compound & symmetry & functional & result \\
\hline
Cd3TeSe2 & Fdd2 & r2SCAN+rVV10 & r2SCAN phonon thermal conductivity in the a direction at 300 K from Boltzmann transport theory 2.54 W/m·K; lattice thermal conductivity along the b axis at 300 K (BTE, r2SCAN) 2.63 W/m·K; κL,c(300 K) from DFT (r2SCAN) + phonon BTE 2.89 W/m·K; κ-weighted median phonon MFP (r2SCAN, BTE, 300 K) 102.0 nm; lattice contribution to the thermal conductivity at 300 K (directional average, single isotope per element, r2SCAN + BTE) 2.70 W/m·K; four-phonon contribution to the total scattering rate of heat-carrying phonons at 300 K (BTE, r2SCAN) 27.1 % \\
niningerite (MgS) & - & strained cells' stresses (r2SCAN) & P-wave modulus (AMSET input) 157 GPa \\
Pt3Bi2Se2 & C2/m, no. 12 & DFT-r2SCAN & volume per atom 23.1 Å³/atom \\
DyZrSn & P4/nmm & DFT-r2SCAN & formation energy -0.70 eV per atom \\
monoclinic Ag3VO4 & - & DFT-r2SCAN & formation energy -1.27 eV per atom \\
Cu2SiS3 & Cmc21, no. 36 & AMSET without the carriers' screening of phonons (r2SCAN's bands fitted to HSE06's, with spin-orbit coupling) & electron mobility at 600 K (AMSET) 45 cm² V⁻¹ s⁻¹; maximum n-type power factor at 600 K (AMSET) 19.0 μW/(cm K²); S (AMSET, ne = 10¹⁹ cm⁻³, T = 600 K) -414 μV/K; zT_max (n-type, 600 K, assumed κ_lat) 0.84; electron mobility μe at 600 K along the second-highest-mobility axis (AMSET) 39 cm² V⁻¹ s⁻¹; intrinsic electron–polar-phonon scattering rate at 600 K 49.7 per ps \\
BaBi2O6 & P-31m & perturbation theory for the dielectric response (r2SCAN) & high-frequency relative permittivity used in polaron modelling 3.98 \\
NiIrSi & F-43m, no. 216 & DFT-r2SCAN & formation energy -0.58 eV per atom \\